Simulation summary

When the aqueous conversion of [Sb(C5H7O2)(OH)2] (seesaw, singlet, ligand bound by 2 carbonyl O) to [Sb(C5H7O2)(OH)2(H2O)] (square pyramidal, singlet, ligand bound by 2 carbonyl O) (balanced by liquid water; ligand, in any protonation state: acetylacetonate) is calculated with ωB97M-V/SMD//B3LYP-D4 with 12 explicit outer waters and a learned potential's vibrations (remark: not checked against measurements; unsure by about 10 kJ/mol), the change in standard Gibbs free energy at 25 °C is 0.0 kJ mol⁻¹.

We ran rev-vdW-DF2 on one nickel atom incorporated on the cobalt sublattice of CoSi at 0.9 Å below the Co/Si-terminated (100) face and found that its vertical position of Ni above the clean surface's outermost atoms is -0.82 Å, its off-site displacement of Ni is 0.05 Å, its d<sub>min</sub>(Ni–Si) is 2.35 Å, its d<sub>min</sub>(Ni–Co) is 2.66 Å, its Bader effective charge of Ni is -0.35 e and its max. host atom displacement is 0.07 Å.

When gaseous AlMe3(PH3) (name: trimethyl(phosphine)aluminium) is calculated with r2SCAN-D4//ωB97X-D3(BJ) (remark: not checked against measurements; the ion is at best metastable), the E(neutral) − E(anion) at the anion's equilibrium geometry is 1.25 eV.

When dissociative electron attachment to gas-phase HNCO yielding NCO⁻ + H (parent molecule: isocyanic acid) is calculated with ωB97M-V//ωB97X-D3(BJ) (remark: not checked against measurements), the reaction threshold energy from thermochemistry at 0 K is 1.22 eV.

When the aqueous conversion of [Ni(C6H4O2)(H2O)4] (octahedral, triplet, ligand bound by 2 phenolic O) to [Ni(C6H4O2)(H2O)3] (square pyramidal, triplet, ligand bound by 2 phenolic O) (balanced by liquid water; ligand, in any protonation state: catecholate) is calculated with LC-ωPBE-D3(BJ)/SMD//B3LYP-D4 with no outer waters (remark: not checked against measurements; a structure keeps a stray imaginary mode), the change in standard Gibbs free energy at 25 °C is 8.3 kJ mol⁻¹.

When the removal of one surface atom as ZnCl2(g) on structurally rearranged OH-functionalized amorphous InGaZnO<sub>4</sub> surface following OH-to-Cl ligand exchange at 3.4 nm⁻² (1.16 nm² surface cell) is calculated with HSE06//r2SCAN+rVV10 (remark: not checked against measurements; a rebuilt layer, which a real surface needn't reach; an upper bound; one patch of a glass that a learned potential made), the removal energy at the easiest site found, with any ligands taken from the surface is 3.31 eV.

We ran r2SCAN+rVV10 on rock salt ZnO with uncompensated vacancies on 6.25% of the O sites (unstrained Zn<sub>48</sub>O<sub>45</sub> supercell) (remark: an electronic state is unsure) and found that its Bader charge of Zn (average) is 1.25 e and its Bader charge of O (average) is -1.33 e.

When a Ga atom (bonded to 5 O; 2.39 Å from the defect) at an O vacancy (charge +2; the missing O was bonded to 3 Ga; nearest metals Ga at 2.1 Å, Ga at 2.4 Å, Ga at 3.0 Å, Ga at 3.2 Å and Ga at 3.5 Å) in amorphous Ga2O3 is calculated with DFT (r2SCAN) (remark: such values missed their lab check; a learned potential made the glass; the structure isn't a minimum in HSE06; includes a lasting rearrangement of the glass), the ⁷¹Ga quadrupole coupling constant (C_Q) is 20.6 MHz and the quadrupole asymmetry parameter η is 0.17.

When dissociative electron attachment to gas-phase GeFBr yielding GeF⁻ + Br is calculated with B2GP-PLYP-D3(BJ)//ωB97X-D3(BJ) (remark: not checked against measurements), the reaction threshold energy from thermochemistry at 0 K is 2.68 eV.

When an isolated pair of neutral Ba and Hg atoms (lowest electronic state found, classical scattering by the repulsive part of the potential, Ba striking Hg at rest, by laboratory energy) is calculated with scalar-relativistic r2SCAN (remark: not checked against measurements), the nuclear contribution to the stopping cross section at 168 eV is 493 eV Å², the nuclear contribution to the stopping cross section at 505 eV is 966 eV Å², the nuclear contribution to the stopping cross section at 1685 eV is 1890 eV Å² and the nuclear contribution to the stopping cross section at 5054 eV is 3180 eV Å².

When the AbA CaC AbA CaC AbA stacking polytype of 5-layer MoSe<sub>2</sub> (site order: bottom to top, uppercase = anion) is calculated with HSE06 on r2SCAN+rVV10 geometries (remark: not checked against measurements), the E<sub>v</sub>(Γ) vs. top-surface vacuum level is -5.447 eV, the contribution of layer 1 from the bottom to the valence band maximum is 5 %, the contribution of layer 2 from the bottom to the valence band maximum is 25 %, the contribution of layer 3 from the bottom to the valence band maximum is 40 %, the contribution of layer 4 from the bottom to the valence band maximum is 25 % and the contribution of layer 5 from the bottom to the valence band maximum is 5 %.

We ran ωB97M-V/C-PCM//B3LYP-D4 on aqueous Ti-O scission with HF<sub>2</sub>⁻ as the etching species (Ti(OH)<sub>2</sub>F-OTi(OH)<sub>3</sub> cluster for TiO<sub>2</sub>) (pathway with the entering group first bound to the metal, at 1 M etchant with 3 more explicit waters) (remark: this method missed its lab check; the metal has fewer neighbors than in many solids, so may react far more easily than its film; the metal may hold too few waters; ωB97M-V's barriers on metals are below measured ones; forms with a further bridge, which can be much lower, were left out) and found that its free energy of activation ΔG<sub>act</sub> (25 °C, max. rise from reactants or any prior minimum) is 60.7 kJ mol⁻¹ and its log10 k (Eyring, per bond, k in s⁻¹, 25 °C, 1 M etchant) is 2.2.

We ran LAK + Landauer transport on the hcp Ru(0001) / 7.1 C atoms per nm² / fcc Rh(111) junction (stacking listed from the bottom, up to 0.3% strain, close-packed rows aligned) (remark: the same calculation in r2SCAN missed its lab check on sharp joins of pure metals; an idealized interface; a lower structure may exist) and found that its specific resistance (resistance × area) is 0.538 fΩ m², its 1 − T̄ for electrons incident from the lower Ru (T̄ = mean transmission probability) is 45.0 %, its average electron reflection coefficient, incident from the top Rh is 57.1 % and its Landauer–Büttiker conductance per unit area is 0.9488 ×10¹⁵ S/m².

We ran r2SCAN-D4//ωB97X-D3(BJ) on the gas-phase reaction Ru(EtCp)(dmpd) + SiH(NH2)3 → RuH(dmpd) + Si(NH2)3(cyclo[C(CH2CH3)CHCHCHCH]) (second reactant: a molecular model of a hydride on nitride; surface modeled: silicon nitride; dmpd: 2,4-dimethylpentadienyl) (remark: not checked against measurements) and found that its molar reaction enthalpy Δ<sub>r</sub>H at T = 298 K is 283.9 kJ mol⁻¹.

We ran r2SCAN ΔSCF on a metal with a share of the trapped electrons at an O vacancy holding one H (charge -1; with two electrons trapped on metals) in amorphous mixed oxide of indium, gallium and zinc in the atomic proportions 2:1:1 (remark: not checked against measurements; a learned potential made the glass; without the cell's charged background, about 0.2 eV higher per unit of positive charge; some sites may ionize in a larger cell; some sites aren't minima in HSE06; some sites include a lasting rearrangement of the glass; most sites are probably less stable than at charge +1) and found that its ΔE<sub>B</sub>(Ga 2p) relative to the Ga average in the defect-free film (mean of 7 sites where the atom is Ga) is -0.53 eV, its lower end of the range of Ga 2p binding-energy shifts ΔE<sub>b</sub> at 7 Ga sites (zero at the Ga mean of the film without defects) is -1.08 eV and its Ga 2p chemical shift with respect to the average Ga 2p binding energy in the defect-free film, highest of 7 sites where that atom is gallium is 0.02 eV.

When an Al atom (bonded to 3 O at 1.75 to 1.82 Å and 1 N at 1.89 Å; 2.1 Å into the amorphous Al2O3 from the electrode's outer plane) in a stack of amorphous Al2O3 between TiN(001) electrodes is calculated with LAK ΔSCF on r2SCAN geometries (remark: atoms' shifts narrowly missed their lab check; one small model of the interface; the stack has a lower, rebuilt form; the oxide's binding energies are probably too high), the Al 2p binding energy relative to the Fermi level, calibrated to one measured line is 75.17 eV.

When a Ga atom (bonded to 5 O; to 4 O without the defect; 2.66 Å from the defect) at interstitial H (charge +1; as a hydroxyl; nearest metals In at 2.7 Å, Ga at 2.7 Å, In at 2.7 Å, Ga at 2.8 Å and In at 2.9 Å) in amorphous In-Ga-O with In:Ga = 1:1 is calculated with DFT (r2SCAN) (remark: not checked against measurements; a learned potential made the glass; includes a lasting rearrangement of the glass; without the cell's charged background, about 0.2 eV higher per unit of positive charge; with the core hole its sign may differ), the initial-state Ga 1s core-level binding energy shift relative to the Ga average in the defect-free film is -0.59 eV and the initial-state chemical shift of the Ga 1s XPS binding energy from the same atom's defect-free value is -0.27 eV.

When TaCl<sub>5</sub> on the clean, siloxane-closed (0001) surface of α-quartz SiO<sub>2</sub> (adsorbed without dissociation, 0.70/nm²) is calculated with RPBE-D3//r2SCAN+rVV10 (remark: not checked against measurements), the E<sub>slab</sub>+ads − E<sub>slab</sub> − E<sub>ads</sub>,free is -0.44 eV.

We ran DFT (r2SCAN) on a free-standing 0.69 nm thick (100) film of AsNb in #109 (4 ML, T = 300 K, I ∥ [010]) (remark: not checked against measurements; a slightly lower magnetic state may exist) and found that its G<sub>ball</sub>/W (ΔE<sub>F</sub> = -0.2 eV) is 3.59 G₀/nm, its G<sub>ball</sub>/W (ΔE<sub>F</sub> = -0.1 eV) is 4.14 G₀/nm, its G<sub>ball</sub>/W (ΔE<sub>F</sub> = +0.1 eV) is 2.81 G₀/nm and its G<sub>ball</sub>/W (ΔE<sub>F</sub> = +0.2 eV) is 3.00 G₀/nm.

We ran r2SCAN+rVV10 on a free-standing (011) film of 8 cation layers cut from polar orthorhombic (Pca21) HfO2 (polar axis c, with 2 H2O taken up on each face and 1 × (H⁺ taken off on the positive face and H⁺ added on the negative face) per 37 Å² cell) (remark: not checked against measurements) and found that its average bond distance in metal layer 7 counting from the positively polarised surface is 2.126 Å and its average bond distance in metal layer 8 counting from the positively polarised surface is 2.105 Å.

We ran DFT (r2SCAN) on the Fe interstitial in diamond (C) (q = +1, 1 unpaired spin) and found that its Fe–C distance (9th to 10th nearest C atoms) is 2.04 Å and its bond-stretching force constant k between Fe and its 9th through 10th closest C atoms is 8.4 eV/Å².

We ran HSE06-D3//r2SCAN+rVV10 on SiCl<sub>4</sub> on hydroxylated SrO-terminated tetragonal SrTiO<sub>3</sub>(001) with 3.3 μ2-OH (Sr–OH–Sr) and 3.3 lattice OH per nm² (coverage 0.83 per nm², reacted: split into SiCl3 (on O and Sr) and Cl (on Sr), 1 Si-Cl bond opened) (remark: not checked against measurements; the real surface's reconstruction is left out; the surface is metastable, as it has a lower form; other products may be lower) and found that its reactive adsorption energy from the gas (negative if exothermic) is -3.44 eV.

When a Ge-on-Si substitution in beta-N<sub>4</sub>Si<sub>3</sub> in #176 (total magnetization (μB): 1 for q = -1, 0 for q = -2) is calculated with DFT (r2SCAN) (remark: one charge is never the lowest (negative U); it has rearranged away from the named sites; one vibration describes it poorly; such barriers missed their lab check, and real ones can be far lower), the classical electron trapping barrier from configuration-coordinate potential energy curves, defect charge -1 before capture is 0.80 eV, the electron capture barrier from Marcus theory (initial charge state -1) is 0.01 eV and the hole capture barrier from Marcus theory (initial charge state -2) is 0.10 eV.

We ran rev-vdW-DF2//r2SCAN+rVV10 on the reaction [Cl]* + Ru(EtCp)2 → EtCp* + [Cl]Ru(EtCp) (Ru(EtCp)2 = bis(ethylcyclopentadienyl)ruthenium) at a full inhibitor layer of chlorotrimethylsilane (bound by SiMe3Cl → SiC3H9* + Cl*; 2.2 per nm²), less one molecule per cell, on bare TiN(100) slab (1.78 nm² supercell) (remark: not checked against measurements) and found that its ΔE, separated reactants → separated products is 2.07 eV.

We ran DLPNO-CCSD(T)/CBS//B3LYP-D4 plus ωB97M-V/SMD solvation on Si–Si bond scission by H<sub>2</sub>F<sub>3</sub>⁻ in water for the silicon model cluster SiH<sub>2</sub>(SiH<sub>3</sub>)–SiH<sub>3</sub> (3 additional explicit water molecules, 1 M etchant, associative mechanism) (remark: this method missed its lab check) and found that its free energy of activation ΔG<sub>act</sub> (25 °C, max. rise from reactants or any prior minimum) is 117.5 kJ mol⁻¹ and its log10 k (Eyring, per bond, k in s⁻¹, 25 °C, 1 M etchant) is -7.8.

When Ru(tmm)(CO)2 adsorbed on Ru(0001) precovered with 9.8 O per nm² (1.02 nm² cell, tmm: trimethylenemethane) is calculated with rev-vdW-DF2 (remark: this method missed its lab check on clean surfaces), the ΔE<sub>f</sub> [Ru(s), CH<sub>4</sub>(g), H<sub>2</sub>O(g), H<sub>2</sub>(g) reference] is 6.89 eV and the change in E<sub>ads</sub> with respect to the pristine surface (positive = less strongly bound) is 1.53 eV.

When the gas-phase reaction Sr(MeCp)2 → Sr(MeCp) + MeCp is calculated with PBE0-D3(BJ), the r<sub>min</sub>(Sr–C), leaving ligand, reactant is 2.767 Å, the longest Sr–C distance to the leaving group in the reactant is 2.779 Å, the summed Wiberg-Mayer bond order to the departing ligand is 0.35, the Bader charge of the leaving ligand in the reactant is -0.76 e and the unrelaxed electronic dissociation energy is 376 kJ mol⁻¹.

When the etch step *AlF2 + HCl(g) → *AlF2-Cl + H (on 1 N) (HCl splitting its H-Cl bond) on AlN(0001), with three F for every four top Al atoms (1.00 nm² surface cell) is calculated with RPBE//r2SCAN+rVV10 (remark: not checked against measurements; the polar slab has an unscreened field), the E<sub>ads</sub> before reaction (negative = bound) is -0.56 eV.

When CaPdCd in Pnma (r2SCAN structure, axes b < a < c) is calculated with LAK, the specific Sharvin conductance, (001) plane is 0.475 ×10¹⁵ S/m², the specific Sharvin conductance, (100) plane is 0.448 ×10¹⁵ S/m², the specific Sharvin conductance, (010) plane is 0.484 ×10¹⁵ S/m², the specific Sharvin conductance, (110) plane is 0.517 ×10¹⁵ S/m², the specific Sharvin conductance, (101) plane is 0.454 ×10¹⁵ S/m² and the specific Sharvin conductance, (011) plane is 0.502 ×10¹⁵ S/m².

When the first transition state in the aqueous cleavage of the Al-As bond of AlCl2(H2O)-AsH2 (a cluster model of AlAs) by acid hydrolysis with H3O⁺ (3 further explicit waters, etchant at 1 mol/L, hydrolysis; at this point: H transfer) is calculated with B3LYP-D4/C-PCM, the Al(central)–As(leaving) bond length is 2.453 Å and the magnitude of the imaginary wavenumber is 1082 cm-1.

We ran RPBE//rev-vdW-DF2 on the reaction SiN(C(CH3)(NCH3))(CH3)* → Me-amd* + Si* on Ni/Si-terminated NiSi(111) (Me-amd: N,N'-dimethylacetamidinate) (remark: the surface itself rearranges) and found that its activation energy (E<sub>a</sub>) relative to the adsorbed reactant state is 0.75 eV.

When lone Al adatom on a suspended 1H-MoS<sub>2</sub> sheet, one layer thick, with a 21.8° tilt boundary of pentagons and heptagons with S-S bonds (in the ground-state configuration) is calculated with r2SCAN+rVV10, the perpendicular distance from the mid-plane of the sheet is 0.01 Å, the Q<sub>B</sub>(Al) is 2.16 e, the nearest-neighbor Al–S distance is 2.26 Å and the nearest-neighbor Al–Mo distance is 2.67 Å.